{"formula": "decomposition of surface-bound BHF₂ to surface-bound BF₂ and hydrogen adatom on W(110)", "xc": "optB88-vdW//rev-vdW-DF2", "remark": "not checked against measurements", "ΔE of reaction with adsorbates at infinite separation [eV]": 0.00}
{"formula": "dissociation of adsorbed CH₃CH₂OH into adsorbed CH₃CH₂O and H on Ru(0001) with 1.3 preadsorbed ethylbenzene molecules per nm²", "case": "1.59 nm² cell, PhEt: ethylbenzene", "xc": "RPBE//rev-vdW-DF2", "remark": "not checked against measurements", "ΔE of reaction with adsorbates at infinite separation [eV]": -0.50}